With DFT-r2SCAN, we obtain for a neutral V_Nb center in half-Heusler NbIrGe (F-43m) (24-atom cell) an average outward displacement of the defect's nearest neighbors of 0.013 angstrom and a maximum atomic displacement in the host lattice of 0.029 angstrom.

With DFT-r2SCAN, we obtain for a neutral V_Co center in orthorhombic Al4 Co1 Pt1 Ru2 (Cmmm) (32-atom cell) an average outward displacement of the defect's nearest neighbors of -0.018 angstrom and a maximum atomic displacement in the host lattice of 0.057 angstrom.

Calculations on a neutral V_La center in tetragonal La1 Ru3 Ta2 (P4/mmm) (24-atom cell) with DFT-r2SCAN yield an average outward displacement of the defect's nearest neighbors of 0.005 angstrom and a maximum atomic displacement in the host lattice of 0.036 angstrom.

With DFT-r2SCAN, we obtain for a neutral V_Sb center (site 1 of 3) in tetragonal Ag1 Ba2 Pd3 Sb4 (P-4m2) (30-atom cell) an average outward displacement of the defect's nearest neighbors of 0.116 angstrom and a maximum atomic displacement in the host lattice of 0.124 angstrom.

With DFT-r2SCAN, we obtain for a neutral V_Sc center (site 1 of 3) in orthorhombic Bi1 Sb4 Sc5 (Immm) (30-atom cell) an average outward displacement of the defect's nearest neighbors of -0.045 angstrom and a maximum atomic displacement in the host lattice of 0.127 angstrom.

With DFT-r2SCAN, we obtain for a neutral V_Cd center (site 2 of 4) in monoclinic ordered CdS0.75Te0.25 (Pm) (32-atom cell) an average outward displacement of the defect's nearest neighbors of -0.018 angstrom and a maximum atomic displacement in the host lattice of 0.150 angstrom.

With DFT-PBEsol, we obtain for a neutral V_Mn center in monoclinic Fe3 Mn2 Ni5 (P2/m) (30-atom cell) (remark: doubtful) an average outward displacement of the defect's nearest neighbors of -0.024 angstrom and a maximum atomic displacement in the host lattice of 0.154 angstrom.

Calculations on a neutral V_O center (3-fold site) in rhombohedral O12 Re1 Sc6 (R-3) (38-atom cell) with DFT-HSE06 yield an average outward displacement of the defect's nearest neighbors of 0.180 angstrom and a maximum atomic displacement in the host lattice of 0.674 angstrom.

Calculations on a neutral V_Se center (next to 3 In and 1 Sb) in rhombohedral Ag1 In4 Sb1 Se8 (R3m) (28-atom cell) with DFT-r2SCAN yield an average outward displacement of the defect's nearest neighbors of -0.074 angstrom and a maximum atomic displacement in the host lattice of 0.686 angstrom.

With DFT-r2SCAN, we obtain for a neutral V_O center (4-fold site) in rhombohedral Al2 Bi1 Fe1 O6 (R3) (40-atom cell) (remark: not the ground state) an average outward displacement of the defect's nearest neighbors of 0.114 angstrom and a maximum atomic displacement in the host lattice of 0.235 angstrom.

Calculations on a neutral V_Hf center (site 3 of 4) in trigonal ordered HfSe1.75Te0.25 (P3m1) (36-atom cell) with r2SCAN+D3(BJ) yield an average outward displacement of the defect's nearest neighbors of -0.099 angstrom and a maximum atomic displacement in the host lattice of 0.126 angstrom.

Calculations on a neutral V_W center in monoclinic Mo8 Nb1 W2 (C2/m) (33-atom cell) with DFT-r2SCAN yield an average outward displacement of the defect's nearest neighbors of -0.009 angstrom and a maximum atomic displacement in the host lattice of 0.036 angstrom.

With DFT-r2SCAN, we obtain for a neutral Ni_Ge center (site 1 of 5) in monoclinic Ge5 Ni1 Pt4 Ti5 (Cm) (45-atom cell) an average outward displacement of the defect's nearest neighbors of -0.016 angstrom and a maximum atomic displacement in the host lattice of 0.105 angstrom.

With DFT-r2SCAN, we obtain for a neutral P_Co center in tetragonal Co1 P1 Rh1 (P4/nmm) (24-atom cell) an average outward displacement of the defect's nearest neighbors of -0.002 angstrom and a maximum atomic displacement in the host lattice of 0.211 angstrom.

Calculations on a neutral Mg_Na center in tetragonal Al1 Mg2 Na1 S4 (I-42m) (64-atom cell) with DFT-r2SCAN yield an average outward displacement of the defect's nearest neighbors of -0.191 angstrom and a maximum atomic displacement in the host lattice of 0.191 angstrom.

With DFT-r2SCAN, we obtain for a neutral Nb vacancy in Ti2NbGe2 (P4/mbm) (40-atom cell) an average outward displacement of the defect's nearest neighbors of -0.074 angstrom and a maximum atomic displacement in the host lattice of 0.132 angstrom.